DFT results

LiScC2 (space group Immm); r²SCAN; total magnetic moment per atom 0.00 Bohr magnetons per atom
SrAgH (space group Cmcm); r²SCAN; density ρ 5.14 g/cm^3; energy relative to competing phases 109 meV per atom; cohesive energy (E_coh) 2.70 eV atom⁻¹; density of states at the Fermi level 0.22 per eV per atom
monoclinic TiMgAc2O6 (space group P21/m); r²SCAN; density ρ 8.10 g/cm^3; energy relative to competing phases 23 meV per atom; cohesive energy (E_coh) 6.59 eV atom⁻¹
hexagonal TaCdS2 (space group P63/mmc), wavelength: 633, thickness: 200; PBEsol, from the optical spectrum; plasma frequency ω_p of the free electrons 4.06 eV
tetragonal SnYb2Ge2 (space group P4/mbm); r²SCAN; r2SCAN plasma frequency 2.82 eV; r2SCAN resistivity of a square wire of width 8 nm at 300 K 59.0 micro-ohm cm; Ziman resistivity ρ_e-ph at T = 77 K (r²SCAN) 8.42 micro-ohm cm; phonon-limited temperature coefficient of resistivity α (r2SCAN, 300 K) 0.346 % per K; r2SCAN Drude scattering time τ at 300 K 14.9 fs; maximum-to-minimum directional resistivity ratio 1.27
rock-salt SnP (space group Fm-3m); r²SCAN; total magnetic moment per atom 0.00 Bohr magnetons per atom
monoclinic Ge3Se2Br2 (space group Cm); r2SCAN+rVV10; ΔE_f -0.32 eV atom⁻¹
Ti2CuH2 (space group I4/mmm); r²SCAN; volume 10.1 Å³/atom
trigonal Sr2GeC3H2 (space group P-3m1); r²SCAN; volume 16.8 Å³/atom
CeCo2B6 (space group Immm); a learned potential, quasi-harmonic to first order, on a structure that the potential relaxed and DFT didn't; orientationally averaged coefficient of linear thermal expansion α at 300 K from a machine-learned interatomic potential 6.7 10⁻⁶/K; MLIP-predicted mean CLTE, 300 K to 1000 K 8.6 10⁻⁶/K; average Grüneisen parameter at 300 K from a machine-learning potential 1.44; thermal pressure coefficient αK_T at 300 K (MLIP) 4.41 MPa/K; axial thermal expansivity along a at T = 300 K using a machine-learned force field 7.2 10⁻⁶/K; linear thermal expansion coefficient along the b axis at 300 K from a machine-learned potential 8.7 10⁻⁶/K
orthorhombic Au2PdTa (space group Pmmn), element: Au; a learned potential, harmonic, on a structure that the potential relaxed and DFT didn't; lowest zone-center optical phonon frequency (MLIP, imaginary shown as negative) 73 1/cm; maximum phonon frequency at Γ from a machine-learned interatomic potential (no NAC) 201 1/cm; lowest cell-doubling zone-boundary phonon frequency (MLIP, imaginary modes shown as negative) 54 1/cm; largest imaginary phonon frequency from a machine-learning potential (given as negative, 0 if none) 0 1/cm; highest phonon frequency from a machine-learned interatomic potential 201 1/cm; first moment of the normalised phonon DOS from a machine-learned potential 123 1/cm
orthorhombic NaK5O2Cl2 (space group Amm2); r2SCAN, of the electrons alone, at long wavelengths; n_max − n_min 0.005; refractive index 1.613
NaAu2 (space group Fd-3m); anisotropic Eliashberg theory in PBEsol; anisotropic Eliashberg T_c 0.0 K
Y4Sn3Si (space group Amm2); r²SCAN; ΔE_f -0.83 eV atom⁻¹
hexagonal NaI2F (space group P-6m2); r²SCAN; ΔE_f -1.26 eV atom⁻¹
trigonal SnGaBa (space group P3m1); r²SCAN; density ρ 5.64 g/cm^3; energy relative to competing phases 9 meV per atom; cohesive energy (E_coh) 3.38 eV atom⁻¹; density of states at the Fermi level 0.43 per eV per atom